{"formula": "hexagonal N2 Ti1 Zr1", "sg": "P-6m2", "xc": "MACE-MPA-0 (machine-learned potential)", "cell volume per atom [A^3/atom]": 11}
{"formula": "monoclinic Cd4 Ge1 O8 Si1", "sg": "P2/m", "xc": "rev-vdW-DF2", "remark": "doubtful", "orientationally averaged effective hole mass (harmonic average) [m_e]": 3.376}
{"formula": "Ti3NbCu2", "sg": "P4/mmm", "xc": "GGA-PBEsol", "lowest optical phonon frequency at Γ (imaginary shown as negative) [cm^-1]": 100.1}
{"formula": "tetragonal MnN (manganese mononitride)", "sg": "I4/mmm", "case": "+2% biaxial strain parallel to (001), zero out-of-plane strain", "xc": "DFT-LDA", "net magnetic moment μ [μB/atom]": 0.0}